We ran BEEF-vdW on the (110) surface of Mg3Sc4Ru (space group P4/mmm) (11.4 Å film) (remark: doubtful: it includes the strain energy of another functional's geometry) and found that its surface energy is 1.27 J/m².
We ran r2SCAN meta-GGA on a Sb dopant on a Mg site in MgVO3 (space group Cmcm, no. 63) (substituted fraction x = 1/6) and found that its net spin moment of the cell is 7 μB and its largest spin moment on one atom is 1.514 μB.
We ran r2SCAN meta-GGA on MnCoB2 (space group Pmc21, no. 26) and found that its density of states within about 0.2 eV of the Fermi level is 0.405 states/eV per atom, its spin polarisation near the Fermi level is -48.75 % and its largest spin moment on one atom is 2.283 μB.
We ran r2SCAN meta-GGA on LaAuSn (space group F-43m, no. 216) and found that its lattice constant a is 6.968 Å, its density is 8.924 g/cm³, its mean distance to the nearest neighbour is 3.017 Å and its shortest distance between two atoms is 3.017 Å.
When a Ga dopant on a Sn site (site 2 of 4) in Sn8GeSi7 (space group P-4, no. 81) (substituted fraction x = 1/16) is calculated with DFT (PBEsol), the theoretical gap between filled and empty levels is 0.000 eV.
When the (010) surface plane of Ga6P5Sb (space group Cm, no. 8) (17.6 Å thick) is calculated with MACE-MPA-0+D3(BJ) (machine-learned potential), the surface energy is 0.99 J/m².
We ran r2SCAN meta-GGA on InGaSSe (space group P2/m, no. 10) (remark: doubtful: it relaxed to a cell whose proportions differ from the given one's by over 8%) and found that its transverse speed of sound in a polycrystal is 1.880 km/s and its elastic Debye temperature is 210.6 K.
When PdCoGe (space group P-62m, no. 189) is calculated with r2SCAN meta-GGA (remark: not the ground state; doubtful: the cell's symmetry or starting geometry may have kept it from a lower structure), the density of states within about 0.4 eV of the Fermi level is 0.498 states/eV per atom, the spin polarisation near the Fermi level is -52.82 % and the largest spin moment on one atom is 1.544 μB.